crystal  symmetry  system  functional  remark  result
ordered Zr0.5Ti0.5Cl4  P2  -  r2SCAN  doubtful  electron effective mass 5.51 m_0
C3 Mo2 Ti1  P-6m2  ε_biax = +1.5% in the (0001) plane  PBE  -  a 2.988 Å; cell parameter along the c axis 16.68 Å; calculated density 7.103 g cm⁻³; average nearest-neighbor distance ⟨d_NN⟩ 2.191 Å; shortest Mo–neighbor distance in the first coordination shell 2.167 Å; longest Mo bond length in the first coordination shell 2.238 Å
Cd1 Mo1 O6 Se1  -  free-standing 2D crystal, biaxial strain ε_∥ = +1.5%  r2SCAN  -  E_strain 2.198 meV atom⁻¹; average in-plane stress σ_2D (+ tensile, − compressive) 1.907 N/m
hafnium monosilicide  Cmmm  cell parameters taken from TiSi  PBEsol  -  D(E) averaged from about 0.2 eV below to about 0.2 eV above E_F 0.314 states/eV per atom; Fermi-surface average of v_F 7.117 10⁵ m/s